amorphous HfO2 on amorphous Al2O3, Hf atom (bonded to 6 O at 1.98 to 2.65 Å and 1 Al at 2.90 Å; 1.8 Å from the defect's centre; 0.3 Å into the amorphous HfO2 from the interface) at an O vacancy (charge 0; 0.5 Å into the amorphous Al2O3 from the interface) in a stack
functional: DFT-HSE06
remark: one small model of the interface
Hf IAO charge (ground state): 1.41 e

1L MoS2 covered by amorphous HfO2, Hf atom (bonded to 5 O at 1.93 to 2.13 Å; 2.6 Å from the defect's centre; 2.2 Å into the amorphous HfO2 from the interface) at an O vacancy (charge +2; 2.1 Å into the amorphous HfO2 from the interface) in a stack
functional: HSE06 on HSE06+D3(BJ) geometries
remark: one small model of the interface
Hf IAO charge (ground state): 1.55 e

amorphous SiO2 with a monoclinic HfO2(001) overlayer, Hf atom (bonded to 6 O at 2.04 to 2.29 Å; 2.2 Å from the defect's centre; 1.4 Å into the monoclinic HfO2 from the interface) at an O vacancy (charge +1; spin moment 1 μB; 1.5 Å into the monoclinic HfO2 from the interface) in a stack
functional: DFT-HSE06
remark: one small model of the interface
Hf IAO charge (ground state): 1.46 e

HfSiO4 on Si(001), Hf atom (bonded to 6 O at 1.97 to 2.68 Å; 3.1 Å into the amorphous HfSiO4 from the interface) in a stack
functional: DFT-HSE06
remark: one small model of the interface
Hf IAO charge (ground state): 1.64 e